Simulation summary

crystal  symmetry  system  method  remark  result
Ba2HgAs2  Pmmn  gap: HSE06, wavelength: 1310, thickness: 500  r2SCAN with independent particles and HSE06's gap, where absorption reaches 1 per μm  -  photon energy at which the absorption coefficient reaches 1 μm⁻¹ 0.95 eV
Be1 F4 Ga1 In1  Pnma  -  r2SCAN with independent particles and HSE06's gap, where absorption reaches 1 per μm  by direct transitions alone, 0.28 eV above the indirect gap  photon energy at which the absorption coefficient reaches 1 μm⁻¹ 3.03 eV
K2 Te3  C2/c  gap: HSE06, wavelength: 589, thickness: 500  r2SCAN with independent particles and HSE06's gap, where absorption reaches 1 per μm  by direct transitions alone, 0.66 eV above the indirect gap  photon energy at which the absorption coefficient reaches 1 μm⁻¹ 1.90 eV
Al2 Sr1 Te4  I422  -  r2SCAN+rVV10 with independent particles and HSE06's gap, where absorption reaches 1 per μm  by direct transitions alone, 0.95 eV above the indirect gap  photon energy at which the absorption coefficient reaches 1 μm⁻¹ 3.10 eV
InGa3TeSe3  R3m  -  r2SCAN+rVV10 with independent particles and HSE06's gap, where absorption reaches 1 per μm  0.30 eV above the gap  photon energy at which the absorption coefficient reaches 1 μm⁻¹ 1.75 eV
antifluorite Rb2O  Fm-3m  -  r2SCAN with independent particles and HSE06's gap, where absorption reaches 1 per μm  by direct transitions alone, 0.68 eV above the indirect gap  photon energy at which the absorption coefficient reaches 1 μm⁻¹ 3.36 eV
In3TaTe4  I-43m  -  an independent-particle absorption spectrum (r2SCAN, shifted to HSE06's gap)  -  photon energy at which the absorption coefficient reaches 1 μm⁻¹ 1.67 eV; ion-clamped dielectric constant within the independent-particle approximation (IPA) 11.41; spread of the absorption onset energy E<sub>onset</sub> between polarisations 0.00 eV; computed optical absorption edge minus bandgap 0.19 eV
O5 Sn1 Zr2  P2<sub>1</sub>/c  -  r2SCAN with independent particles and HSE06's gap, where absorption reaches 1 per μm  by direct transitions alone, 0.20 eV above the indirect gap  photon energy at which the absorption coefficient reaches 1 μm⁻¹ 3.40 eV
Ca2SiSe4  Pnma  -  r2SCAN+rVV10 with independent particles and HSE06's gap, where absorption reaches 1 per μm  0.36 eV above the gap  photon energy at which the absorption coefficient reaches 1 μm⁻¹ 3.82 eV
(PCl4)(TeCl5)  P4/n  -  an independent-particle absorption spectrum (r2SCAN+D4, shifted to HSE06's gap)  -  photon energy at which the absorption coefficient reaches 1 μm⁻¹ 2.39 eV; ion-clamped dielectric constant within the independent-particle approximation (IPA) 3.77; Δn(ω→0) in the IPA 0.009; static refractive index in the independent-particle approximation 1.94; computed optical absorption edge minus bandgap 0.07 eV
O3 Sb1 Sr1  P2<sub>1</sub>/c  -  r2SCAN with independent particles and HSE06's gap, where absorption reaches 1 per μm  by direct transitions alone, 0.86 eV above the indirect gap  photon energy at which the absorption coefficient reaches 1 μm⁻¹ 2.87 eV
GeICl  P21/m  gap: HSE06, wavelength: 589, thickness: 500  r2SCAN with independent particles and HSE06's gap, where absorption reaches 1 per μm  by direct transitions alone, 0.05 eV above the indirect gap  photon energy at which the absorption coefficient reaches 1 μm⁻¹ 1.37 eV